Simulation summary

Task: estimate the r²SCAN result for Ni3CoO4 (space group Pm-3m).
Answer: magnetic moment per atom 0.0 μB/atom

Q: What does GGA-PBE give for hexagonal B$_{2}$Ir$_{3}$Ta (space group P6/mmm)?
A: The magnetic moment per atom is 0.0 μB/atom.

Task: estimate the r²SCAN result for LiSr4AsSe3 (space group P3m1).
Answer: magnetic moment per atom 0.0 μB/atom

Task: estimate the GGA-PBE result for orthorhombic Be$_{4}$N$_{4}$Si (space group Pmma).
Answer: magnetic moment per atom 0.0 μB/atom

Q: What does r²SCAN+D4 give for monoclinic I$_{5}$La$_{3}$Te$_{2}$ (space group P2$_{1}$/m)?
A: The magnetic moment per atom is 0.0 μB/atom.

Q: What does r²SCAN+U give for cubic KO$_{6}$OsU (space group F$\bar{4}$3m)?
A: The magnetic moment per atom is 0.0 μB/atom.

Q: What does GGA-PBEsol give for tetragonal Ir$_{4}$KO$_{8}$ (space group I4/m)?
A: The magnetic moment per atom is 0.0 μB/atom.

Task: estimate the r²SCAN result for MnFe2CoB4 (space group Imm2).
Answer: magnetic moment per atom 0.0 μB/atom

Q: What does r²SCAN+rVV10 give for rhombohedral NaNbCl$_{6}$ (sodium hexachloroniobate) (space group R3)?
A: The magnetic moment per atom is 0.0 μB/atom.

Q: What does r²SCAN give for tetragonal CaGe$_{3}$Ni$_{4}$ (space group P4/mmm)?
A: The magnetic moment per atom is 0.0 μB/atom.

Task: estimate the r²SCAN result for Rb2Na3(N3)5 (space group C2/m).
Answer: magnetic moment per atom 0.0 μB/atom

Task: estimate the r²SCAN+rVV10 result for CdS2O7 (space group C2/c).
Answer: magnetic moment per atom 0.0 μB/atom